Calculated properties

At the PBE+rVV10L level, an atomically thin sheet of Nb1 Se1 Te1 (P-3m1, no. 164) (1 layer) (remark: doubtful) shows a work function of 5.26 eV.

At the DFT (PBEsol) level, the (110) CsCl-type RuZr surface (13.7 Å film) shows a work function of 4.24 eV.

According to DFT-LDA, a (100)-oriented slab of Co1 La1 Si1 (about 8 Å thick (on the ordered crystal's own axes), with Ga for the outermost Si) has a work function of 3.24 eV.

At the HSEsol level, the (100) Nb1 Sb2 Ta1 surface (Imm2, no. 44) (9.2 Å film) shows a work function of 4.78 eV.

At the DFT (PBEsol) level, the (001) B1 Pd3 surface (Pnma, no. 62) (9.7 Å film) shows a work function of 5.06 eV.

According to revPBE, the (100) surface of Hf4AuCu (C2/m) (17.2 Å film) has a work function of 3.21 eV.

At the DFT-LDA level, an atomically thin sheet of S2 Ti1 (P-3m1, no. 164) (5 layers) shows a work function of 6.09 eV.

According to DFT (PBEsol), the (10-10) In1 Mg5 surface (P-62m, no. 189) (14.4 Å film) has a work function of 3.50 eV.

According to DFT (PBE), the (010) surface of Pt2GeSi (Pmc21) (12.1 Å film) has a work function of 4.62 eV.

At the r2SCAN meta-GGA level, the (110) half-Heusler ZrPtSn surface (6.8 Å film) shows a work function of 4.21 eV.

According to revPBE, the (010) surface of LaAu (Cmcm) (11.4 Å film) has a work function of 1.78 eV.

At the WC level, the (100) tetragonal GeAs surface (9.3 Å film) shows a work function of 4.86 eV.

At the DFT (PBEsol) level, a (110) film of PdAl (about 9 Å thick, with Ca for the outermost Al) shows a work function of 2.80 eV.

At the DFT (PBE) level, the (10-10) surface of Cr2C (P-3m1) (7.3 Å film) (remark: doubtful) shows a work function of 3.33 eV.

According to DFT (PBEsol), the (110) surface of TaMo2SbN2 (P4mm) (8.7 Å film) has a work function of 4.45 eV.

According to DFT (PBEsol), the (110) surface of BeCo2Si (Fm-3m) (5.6 Å film) has a work function of 5.13 eV.